Computed values

| Compound | Space group | System | Functional | Remark | Result |
|---|---|---|---|---|---|
| InGaZnO<sub>4</sub> with an amorphous structure | - | O atom (bonded to 1 In, 1 Ga and 2 Zn; to 1 Ga and 2 Zn without the defect; 3.61 Å from the defect) at interstitial H (charge -1; as a hydroxyl; nearest metals Ga at 2.3 Å, Ga at 2.5 Å, Zn at 2.8 Å, In at 2.9 Å and In at 3.0 Å) | LAK on r2SCAN geometries | such values missed their lab check; a learned potential made the glass; it may ionize in a larger cell; metals trap two of the electrons, and in HSE06 such forms are almost never as stable as charge +1; includes a lasting rearrangement of the glass; the sign means little, as η is near 1 | ¹⁷O NMR quadrupolar coupling parameter C_Q -1.78 MHz |
| monoclinic HfO2 | P21/c | P on O's site, in its lowest form at each charge | DD-r2SCAN | not checked against measurements | transition level ε(−/+) measured from the VBM 3.91 eV; pressure dependence of the (+1/-1) level above E<sub>V</sub>, d(E<sub>T</sub> − E<sub>V</sub>)/dP -6 meV/GPa; d(E<sub>C</sub> − E<sub>T</sub>)/dp, +1/-1 level 14 meV/GPa |
| gaseous SeEtF⁻ | - | doublet, anion of: ethylfluoroselenium | ωB97X-D3(BJ) | - | Hirshfeld charge on Se -0.27 e; ethyl ligand charge (Hirshfeld) -0.21 e; Hirshfeld charge on F -0.52 e; Hirshfeld N<sub>α</sub> − N<sub>β</sub> for the Se atom 0.72; spin population (Hirshfeld) of the ethyl fragment 0.05; Hirshfeld N<sub>α</sub> − N<sub>β</sub> for the F atom 0.23 |
| HfO<sub>2</sub> in the monoclinic P21/c phase with cation-site fractions of 6.25% Y and 3.12% Si and a compensating O-site vacancy fraction of 1.56% | - | fully relaxed, single Hf<sub>29</sub>Y<sub>2</sub>SiO<sub>63</sub> SQS | r2SCAN+rVV10 | not checked against measurements | polycrystalline bulk modulus in the Hill approximation 189 GPa; G<sub>H</sub> 88 GPa |